Computed values

Task: estimate the DFT (LDA) result for Hg5SSeTe3 (R3m, No. 160) ([0001] axis strained uniaxially by +2%).
Answer: elastic strain energy 2.309 meV atom⁻¹ and axial stress under uniaxial loading (tensile positive) 1.212 GPa

Task: estimate the SevenNet-0 (machine-learned potential) result for InGaAsSb (P4mm) (+0.75% biaxial strain in the (001) plane).
Answer: elastic strain energy 0.237 meV atom⁻¹ and mean in-plane normal stress in the tension-positive convention 0.199 GPa

Q: What does SG4 give for AlGaS2Se (Cm, No. 8) ((100)-plane biaxial strain: -0.5%)?
A: The elastic strain energy is 0.379 meV atom⁻¹ and the mean in-plane normal stress in the tension-positive convention is -0.437 GPa.

Q: What does DFT-PBEsol give for barium zinc oxide (Cmcm, No. 63) (-1.5% equibiaxial strain in (001), other strain components zero)?
A: The elastic strain energy is 6.933 meV atom⁻¹ and the mean in-plane normal stress in the tension-positive convention is -4.454 GPa.

Task: estimate the r²SCAN+D3(BJ) result for GaInO3 (Cmc21, No. 36) ([100] axis strained uniaxially by -1.5%).
Answer: elastic strain energy 1.818 meV atom⁻¹ and axial stress under uniaxial loading (tensile positive) -3.163 GPa

Q: What does DFT (r2SCAN) give for AlGa2N3 (I-4m2, No. 119) (+1.6% [110] uniaxial strain, lateral dimensions fixed)?
A: The elastic strain energy is 2.416 meV atom⁻¹ and the axial stress under uniaxial loading (tensile positive) is 4.633 GPa.

Task: estimate the DFT (LDA) result for B2NP (Pmn21, No. 31) (shear strain of +1.8% between the [100] and [010] directions).
Answer: elastic strain energy 1.831 meV atom⁻¹ and shearing stress 3.871 GPa

Task: estimate the LAK result for B2 CoGa (Pm-3m) (+2% uniaxial strain along [001], other dimensions held).
Answer: elastic strain energy 3.776 meV atom⁻¹ and axial stress under uniaxial loading (tensile positive) 4.842 GPa

Task: estimate the GFN1-xTB (tight binding) result for Al3PAs2 (I-4m2, No. 119) ((110)-plane biaxial strain: +0.8%).
Answer: elastic strain energy 0.727 meV atom⁻¹ and mean in-plane normal stress in the tension-positive convention 0.665 GPa

Task: estimate the DFT-PBEsol result for AgAlO2 (Pna21) (+3% uniaxial strain along [001]).
Answer: elastic strain energy 4.521 meV atom⁻¹ and axial stress under uniaxial loading (tensile positive) 3.990 GPa

Task: estimate the PET-OMAD-S (machine-learned potential) result for sinoite (disilicon dinitride oxide) ((001)-plane biaxial strain: +3%).
Answer: elastic strain energy 23.26 meV atom⁻¹ and mean in-plane normal stress in the tension-positive convention 10.29 GPa

Task: estimate the DFT (r2SCAN) result for NbBiBa2O6 (C2/m, No. 12) ([001] axis strained uniaxially by -0.8%).
Answer: elastic strain energy 0.525 meV atom⁻¹ and axial stress under uniaxial loading (tensile positive) -1.318 GPa

Q: What does DFT (LDA) give for carborundum (Cmmm, No. 65) (shear strain of +4.5% between the [010] and [100] directions)?
A: The elastic strain energy is 1.223 meV atom⁻¹ and the shearing stress is 0.646 GPa.

Task: estimate the HISS result for AlCu (Pm-3m, No. 221) ((001)-plane biaxial strain: +1.6%) (remark: doubtful).
Answer: elastic strain energy 1.317 meV atom⁻¹

Q: What does PET-OMat-S (machine-learned potential) give for Sn2Ru (I4/mcm, No. 140) ((100)-plane biaxial strain: +0.8%)?
A: The elastic strain energy is 1.754 meV atom⁻¹ and the mean in-plane normal stress in the tension-positive convention is 1.683 GPa.

Q: What does DFT (r2SCAN) give for vacancy-ordered double perovskite rubidium hexachlorostannate(IV) ([001] axis strained uniaxially by -1%)?
A: The elastic strain energy is 0.136 meV atom⁻¹ and the axial stress under uniaxial loading (tensile positive) is -0.152 GPa.

Task: estimate the DFT-PBEsol result for PdNa2C2 (P-3m1, No. 164) (-3.6% [0001] uniaxial strain, lateral dimensions fixed).
Answer: elastic strain energy 31.51 meV atom⁻¹ and axial stress under uniaxial loading (tensile positive) -16.65 GPa

Q: What does DFT (LDA) give for CaIn2SnO6 (R3) (+0.75% biaxial strain in the (10-10) plane)?
A: The elastic strain energy is 1.003 meV atom⁻¹ and the mean in-plane normal stress in the tension-positive convention is 1.657 GPa.

Task: estimate the PET-MAD-S 1.6 (machine-learned potential) result for PdRuTi4 (P4/mmm, No. 123) ((001)-plane biaxial strain: -1%).
Answer: elastic strain energy 1.458 meV atom⁻¹ and mean in-plane normal stress in the tension-positive convention -1.423 GPa

Q: What does WC give for Si7Ge9 (P3m1) (+2.4% uniaxial strain along [0001])?
A: The elastic strain energy is 6.592 meV atom⁻¹ and the axial stress under uniaxial loading (tensile positive) is 4.061 GPa.

Q: What does PET-OMat-S (machine-learned potential) give for CrMoV2 (F-43m, No. 216) ((001)-plane biaxial strain: -1.5%)?
A: The elastic strain energy is 6.649 meV atom⁻¹ and the mean in-plane normal stress in the tension-positive convention is -5.401 GPa.

Q: What does rev-vdW-DF2 give for SnZnS2 (R3m) (-0.75% biaxial strain in the (0001) plane)?
A: The elastic strain energy is 0.965 meV atom⁻¹ and the mean in-plane normal stress in the tension-positive convention is -0.824 GPa.

Q: What does r²SCAN+SOC give for YLaRbKTe4 (P2/m, No. 10) (+1.6% equibiaxial strain in (001), other strain components zero)?
A: The elastic strain energy is 4.208 meV atom⁻¹ and the mean in-plane normal stress in the tension-positive convention is 1.055 GPa.

Q: What does BEEF-vdW give for B4P3Sb (P3m1, No. 156) ([1-100] axis strained uniaxially by +0.5%)?
A: The elastic strain energy is 0.310 meV atom⁻¹ and the axial stress under uniaxial loading (tensile positive) is 1.580 GPa.